Simulation summary

HgMg3Se3Te [P3m1], +1.2% biaxial strain in the (11-20) plane / HSE06 / theoretical E_gap: 1.17 eV